Simulation summary

| Compound | Symmetry | Case | Method | Remark | Maximum zone-center phonon frequency (no LO-TO splitting) [cm⁻¹] |
|---|---|---|---|---|---|
| ordered NaMg₀.₅Hg₀.₅F₃ | R3 | -1% axial strain in the [1-100] direction | PBEsol | without LO-TO splitting | 448 |
| ZrTaSi | I4/mmm | - | optB88-vdW | without LO-TO splitting | 340 |